Formula  Space group  Case  Functional  Result
Ni7PdGa16S32  C2/m  (001) surface  r2SCAN+rVV10  ionisation energy 4.7 eV
As₂Ga₄O₉  Pbam, orthorhombic  -  r2SCAN+rVV10  ρ 5.22 g/cm^3; decomposition energy ΔEd (compound minus competing phases) 12 meV/atom; cohesive energy 4.78 eV/atom